| compound | symmetry | case | functional | calculated minimum direct band gap [eV] |
|---|---|---|---|---|
| SnGeO2 | P4mm | -1.5% biaxial strain in the (001) plane | HSE | 2.763 |